At the r2SCAN level, an O atom (bonded to 2 In, 1 Ga and 1 Zn; 3.65 Å from the defect) at an O vacancy holding one H (charge -1; as H on metal; the missing O was bonded to 1 In and 2 Ga; nearest metals Ga at 1.5 Å, Zn at 1.6 Å, Zn at 2.3 Å, Ga at 2.5 Å and Ga at 3.0 Å) in amorphous form of InGaZnO4 (remark: not checked against measurements; a learned potential made the glass; metals trap two of the electrons, and in HSE06 such forms are almost never as stable as charge +1; without the cell's charged background, about 0.2 eV higher per unit of positive charge; with the core hole its sign may differ) shows an O 1s XPS binding energy shift (initial-state approximation) referenced to the mean of all O sites in the defect-free film of 0.06 eV and an O 1s binding energy shift in the initial-state approximation, relative to the same atom without the defect of 0.10 eV.